DFT results

[r²SCAN] Li₁₇MnN₆ (Immm): shear modulus = 39 GPa, Young's modulus = 96 GPa
[r²SCAN+rVV10] laitakarite (Bi₄Se₂S): shear modulus = 19 GPa, Young's modulus = 48 GPa
[r²SCAN] Ti₃Ru₃PtAu (P2/m): shear modulus = 80 GPa, Young's modulus = 215 GPa
[r²SCAN] TiSi₂P₂SeS (Pnma): shear modulus = 23 GPa, Young's modulus = 54 GPa
[r²SCAN] Pd3S2 (R32): shear modulus = 34 GPa, Young's modulus = 93 GPa
[r²SCAN] In3AlS6 (R3): shear modulus = 33 GPa, Young's modulus = 87 GPa
[r²SCAN+rVV10] Cs₂Mg₃Te₄ (Ibam): shear modulus = 12 GPa, Young's modulus = 29 GPa
[r²SCAN] ordered In₁.₇₅Ga₀.₂₅O₃ (C2/c): shear modulus = 68 GPa, Young's modulus = 179 GPa